Compound	Space group	Method	Remark	Formation enthalpy [eV per atom]
Co$_{3}$Ni$_{2}$Cu$_{5}$	P3m1	WC	doubtful: it includes the strain energy of another functional's geometry	0.0
La$_{4}$BBrCl$_{4}$	C2/m	DFT (r2SCAN)	-	-1.9
In$_{2}$Al$_{3}$GaP$_{4}$As$_{2}$	C2	r2SCAN+SOC	-	-0.5
TiSn2TaSe3S5	Pm	r2SCAN+D3(BJ)	-	-0.9
Pt3Cu4	I4/mmm	hybrid DFT (HSE06)	doubtful: it includes the strain energy of another functional's geometry	-0.1
TiTa	P4/mmm	DFT (r2SCAN)	-	0.1
TiZnGa	P-6m2	hybrid DFT (HSE06)	doubtful: it includes the strain energy of another functional's geometry	-0.3
La$_{3}$Ga$_{4}$	Immm	hybrid DFT (HSE06)	-	-0.8